rhombohedral RbLaS2 in R-3m by DD-r2SCANH with spin-orbit coupling -> excess of the least direct gap over the band gap by DD-r2SCANH 0.27 eV
monoclinic SnO(SeO4) in C2/c by r2SCAN+rVV10 -> net moment 0.00 μB/atom